DFT results

DFT (PBEsol) gives ThYH₄ (space group I4₁/amd, #141) a ΔEf of -0.67 eV per atom.
hybrid DFT (HSE06) gives Mo₂TmKO₈ (space group Pbcn, #60) a ΔEf of -2.46 eV per atom.
DFT (r2SCAN) gives InZnHgAgSeS₃ (space group P1, #1) a ΔEf of -0.57 eV per atom.
optB86b-vdW predicts that IrBaLi₂ (space group Cmcm, #63) has a ΔEf of -0.04 eV per atom.
DFT (r2SCAN) predicts that Cd2Zn3In2Ga3As5S5 (space group Pmm2) has a ΔEf of -0.62 eV per atom.
DFT (r2SCAN) gives Ti₄SiC₃ (space group R3̄m, #166) a ΔEf of -0.93 eV per atom.
DFT (r2SCAN) predicts that LaOSe (space group Cmce, #64) has a ΔEf of -2.84 eV per atom.
DFT (r2SCAN) predicts that SnLu₂S₅ (space group Imm2, #44) has a ΔEf of -1.60 eV per atom.
r2SCAN+U predicts that RhHoO₃ (space group P2₁/m, #11) has a ΔEf of -2.52 eV per atom.
DFT (r2SCAN) predicts that perovskite-type rubidium niobate (space group Amm2, #38) has a ΔEf of -2.71 eV per atom.
HSE06+D3 gives zirconium(II) fluoride (ZrF₂) (space group P6₃/mmc, #194) a ΔEf of -2.96 eV per atom.
DFT (r2SCAN) gives TiMnN₂ (space group P2/c, #13) a ΔEf of -1.20 eV per atom.